DFT results

GeO2 on Ge(111), Ge atom (bonded to 4 O at 1.72 to 1.74 Å; 3.6 Å into the amorphous GeO2 from the interface) in a stack by HSE06 (remark: one small model of the interface) -> intrinsic-atomic-orbital (IAO) charge of Ge (ground state) 1.66 e
gas-phase dissociative ionization e⁻ + MoOCl(NMe2) → MoO(NMe2) + Cl⁺ + 2 e⁻ by B2GP-PLYP-D3(BJ)//ωB97X-D3(BJ) (remark: not checked against measurements; a ground state's spin is unsure) -> thermochemical threshold energy at 0 K 17.38 eV
P21/c ZrO2 with 6.25% of the cations replaced by Nd, charge-balanced by O vacancies at 1.56% site concentration, clamped to the polar phase's (111) plane at 0% biaxial strain, in its own lowest orientation, one quasi-random Zr30Nd2O63 cell by r2SCAN (remark: not checked against measurements) -> mean static permittivity (at fixed strain) 22.6, static permittivity normal to the film (at fixed strain, with its long axis at about 55° to the film's normal, its twofold axis at about 55° to the film's normal and the normal within its obtuse angle) 24.3, mean optical permittivity 5.01, lowest principal static permittivity (at fixed strain) 20.4, middle principal static permittivity (at fixed strain) 22.2, highest principal static permittivity (at fixed strain) 25.1
a-SiO2 slab with 4.1 surface OH per nm², (2,4-dimethylpentadienyl)(ethylcyclopentadienyl)ruthenium adsorbed on a full inhibitor layer of trimethoxy(propyl)silane (bound by Si(nPr)(OMe)3 + H* → SiC5H13O2* + CH4O; 2.8 per nm²), 1.45 nm² cell by HSE06-D3(BJ)//r2SCAN+rVV10 (remark: not checked against measurements; one patch of a glass that a learned potential made; the slab has a lower form) -> molecular adsorption energy (negative if bound) -0.68 eV
amorphous InGaZnO_x (In/Ga/Zn molar ratio 4/1/1), O atom (bonded to 2 In and 1 Ga; to 2 In, 1 Ga and 1 Zn without the defect; 3.52 Å from the defect) at interstitial H (charge +1; as a hydroxyl; nearest metals Zn at 2.3 Å, In at 2.6 Å, Ga at 2.7 Å, In at 2.7 Å and In at 2.9 Å) by LAK on r2SCAN geometries (remark: such values missed their lab check; a learned potential made the glass; includes a lasting rearrangement of the glass) -> quadrupole coupling C_Q of ¹⁷O 3.99 MHz
amorphous In-Zn oxide (In:Zn = 5:1), H on metal at interstitial H (charge -1) by r2SCAN (remark: such values missed their lab check, which had only other elements; a learned potential made the glass; some sites include a lasting rearrangement of the glass; most sites probably have a lower form) -> size of the quadrupole coupling C_Q of ²H (mean over 8 sites) 0.046 MHz, size of the quadrupole coupling C_Q of ²H (lowest of 8 sites) 0.027 MHz, size of the quadrupole coupling C_Q of ²H (highest of 8 sites) 0.071 MHz, scatter (1σ) of the size of the quadrupole coupling C_Q of ²H (over 8 sites) 0.013 MHz
oxygen adatom on the (0001) face of ruthenium with a pre-existing C5H5 adlayer of 1.9 rings per nm², 1.59 nm² cell by RPBE//rev-vdW-DF2 (remark: the same calculation in rev-vdW-DF2 missed its lab check on clean surfaces; the clean surface's cell may differ in width) -> change in adsorption energy from the clean surface (positive if weaker) 0.12 eV
PtI2 adsorbate on PtSi(011) with Si termination, indexed with axes b < a < c by r2SCAN+rVV10//rev-vdW-DF2 (remark: the same calculation in rev-vdW-DF2 missed its lab check) -> adsorption energy (negative if bound) -5.01 eV, formation energy (against Pt(s), HI(g) and H2(g)) -3.13 eV